Computed values

Formula & Space group & Functional & Result \\
\hline
CuAg$_2$Au$_2$Zn & #26 & DFT (r2SCAN) & interband ε2 (0.5 eV) 159; interband ε2 (0.75 eV) 89; interband ε2 (1 eV) 34; interband ε2 (1.25 eV) 16; interband ε2 (1.5 eV) 9.2; interband ε2 (2 eV) 4.8 \\
Ca$_2$Zn$_7$ & #166 & DFT (r2SCAN) & interband ε2 (3 eV) 9.8; interband ε2 (5 eV) 5.3 \\
Zr2Co3Cu & P63/mmc & DFT (r2SCAN) & interband ε2 (0.5 eV) 71; interband ε2 (0.75 eV) 49; interband ε2 (1 eV) 51; interband ε2 (1.25 eV) 48; interband ε2 (1.5 eV) 40; interband ε2 (2 eV) 28 \\
SrAu$_3$Si$_2$ & #12 & DFT (r2SCAN) & interband ε2 (3 eV) 9.4; interband ε2 (5 eV) 7.1 \\
La$_3$Ir$_2$O & #15 & DFT (r2SCAN) & interband ε2 (0.5 eV) 33; interband ε2 (0.75 eV) 21; interband ε2 (1 eV) 21; interband ε2 (1.25 eV) 20; interband ε2 (1.5 eV) 16; interband ε2 (2 eV) 13 \\
CuAuSb$_2$ & #38 & DFT (r2SCAN) & interband ε2 (0.5 eV) 80; interband ε2 (0.75 eV) 46; interband ε2 (1 eV) 25; interband ε2 (1.25 eV) 16; interband ε2 (1.5 eV) 13; interband ε2 (2 eV) 16 \\
Mg5CuAg6 & Immm & DFT (r2SCAN) & interband ε2 (3 eV) 5.0; interband ε2 (5 eV) 2.7 \\
Ni$_4$GaGe$_3$ & #8 & DFT (r2SCAN) & interband ε2 (0.5 eV) 61; interband ε2 (0.75 eV) 29; interband ε2 (1 eV) 21; interband ε2 (1.25 eV) 21; interband ε2 (1.5 eV) 19; interband ε2 (2 eV) 17 \\
TiPd$_3$In & #15 & DFT (r2SCAN) & interband ε2 (3 eV) 21; interband ε2 (5 eV) 6.4 \\
MgIrB & P-6m2 & DFT (r2SCAN) & interband ε2 (0.5 eV) 2.1; interband ε2 (0.75 eV) 64; interband ε2 (1 eV) 26; interband ε2 (1.25 eV) 9.7; interband ε2 (1.5 eV) 5.2; interband ε2 (2 eV) 2.7 \\
V8GaC4 & C2/m & DFT (r2SCAN) & interband ε2 (3 eV) 18; interband ε2 (5 eV) 11 \\
PdIr5S8 & F-43m & DFT (r2SCAN) & interband ε2 (3 eV) 15; interband ε2 (5 eV) 8.0 \\
NaSrAg$_2$Te$_4$ & #107 & r²SCAN+rVV10 & interband ε2 (3 eV) 3.6; interband ε2 (5 eV) 9.3 \\
La4YAg5 & P4/mmm & DFT (r2SCAN) & interband ε2 (0.5 eV) 39; interband ε2 (0.75 eV) 33; interband ε2 (1 eV) 25; interband ε2 (1.25 eV) 19; interband ε2 (1.5 eV) 14; interband ε2 (2 eV) 9.9 \\
Hf$_2$Zn$_2$In & #65 & DFT (r2SCAN) & interband ε2 (0.5 eV) 29; interband ε2 (0.75 eV) 25; interband ε2 (1 eV) 29; interband ε2 (1.25 eV) 28; interband ε2 (1.5 eV) 27; interband ε2 (2 eV) 21 \\
Ta6NbPd & Cmmm & DFT (r2SCAN) & interband ε2 (3 eV) 13; interband ε2 (5 eV) 14 \\
Sr$_4$HgTl$_3$ & #139 & DFT (r2SCAN) & interband ε2 (3 eV) 4.4; interband ε2 (5 eV) 4.5 \\
Sr2AuGa4Al3 & P-4m2 & DFT (r2SCAN) & interband ε2 (0.5 eV) 42; interband ε2 (0.75 eV) 29; interband ε2 (1 eV) 28; interband ε2 (1.25 eV) 20; interband ε2 (1.5 eV) 24; interband ε2 (2 eV) 21 \\
LaIr3 & R-3m & DFT (r2SCAN) & interband ε2 (0.5 eV) 98; interband ε2 (0.75 eV) 60; interband ε2 (1 eV) 49; interband ε2 (1.25 eV) 43; interband ε2 (1.5 eV) 46; interband ε2 (2 eV) 31 \\
Ta$_2$NbRh & #40 & DFT (r2SCAN) & interband ε2 (3 eV) 18; interband ε2 (5 eV) 11 \\
Sc$_2$Pd$_2$Au & #15 & DFT (r2SCAN) & interband ε2 (0.5 eV) 75; interband ε2 (0.75 eV) 48; interband ε2 (1 eV) 29; interband ε2 (1.25 eV) 22; interband ε2 (1.5 eV) 20; interband ε2 (2 eV) 14 \\
ScPdZn & #63 & DFT (r2SCAN) & interband ε2 (3 eV) 9.5; interband ε2 (5 eV) 9.5 \\
Y$_3$SnSe$_2$ & #15 & r²SCAN+rVV10 & interband ε2 (0.5 eV) 15; interband ε2 (0.75 eV) 6.8; interband ε2 (1 eV) 5.1; interband ε2 (1.25 eV) 5.2; interband ε2 (1.5 eV) 7.9; interband ε2 (2 eV) 8.8 \\
ZrRu$_2$IrB & #123 & DFT (r2SCAN) & interband ε2 (0.5 eV) 20; interband ε2 (0.75 eV) 20; interband ε2 (1 eV) 20; interband ε2 (1.25 eV) 13; interband ε2 (1.5 eV) 10; interband ε2 (2 eV) 15 \\